EAM (force field) gives Mo11W (space group Immm, #71) a mean atomic volume of 15.7 Å³ per atom. LDA predicts that CdSbO2F (space group P21/m) (+2% uniaxial strain along [010], other dimensions held) has a calculated lowest direct bandgap of 1.976 eV. HSE06 predicts that RuIr4Ni5 (space group P3m1) has a density of electronic states g(E) within roughly 0.2 eV on either side of the Fermi level of 0.437 states/eV per atom, a spin polarization around the Fermi energy of -6.61 % and a largest atomic spin magnetic moment of 1.243 μB. r²SCAN predicts that TiHfSr2O6 (space group Fm-3m, #225) (P = 10 GPa) has an a of 7.886 Å, a mass density of 6.740 g/cc, an average nearest-neighbor distance of 2.106 Å and a Ti-site bond length averaged over the 6 nearest neighbours of 1.923 Å. SevenNet-l3i5 (machine-learned potential) predicts that CdPt6Sc (space group P4/mmm, #123) has a lowest zone-center optical phonon frequency (negative if imaginary) of 69.88 1/cm. HSEsol predicts that CuFe4Hf5 (space group P4/mmm, #123) has a density of electronic states g(E) within roughly 0.2 eV on either side of the Fermi level of 0.262 states/eV per atom. PBEsol predicts that Mg5SSeTe3 (space group R3m, #160) (uniaxially strained by +2.4% along [1-100]) has a mean atomic volume of 29.7 Å³ per atom. r2SCAN+rVV10 gives AsSb (space group P21/m) a density of electronic states g(E) within roughly 0.2 eV on either side of the Fermi level of 0.159 states/eV per atom, a Fermi velocity averaged over the Fermi surface of 5.732 10⁵ m/s and a relative energy E_rel (reference: C2/m structure) of 72.71 meV/atom. HSE06 predicts that Al2In3N3As2 (space group Cm, #8) has a calculated VBM–CBM gap of 0.00 eV. r²SCAN gives Al4CuNiRh2 (space group Amm2, #38) (P = 10 GPa) a density of electronic states g(E) within roughly 0.2 eV on either side of the Fermi level of 0.349 states/eV per atom. HSE06 predicts that AuGe4GaSb4 (space group P2, #3) (P = 3 GPa) has a density of electronic states g(E) within roughly 0.2 eV on either side of the Fermi level of 0.361 states/eV per atom. r²SCAN predicts that AuPdV2 (space group P4/mmm, #123) has a mass density of 11.63 g/cc, an average nearest-neighbor distance of 2.678 Å, an a of 3.788 Å, a lattice parameter c of 4.035 Å and an Au-site bond length averaged over the 12 nearest neighbours of 2.737 Å.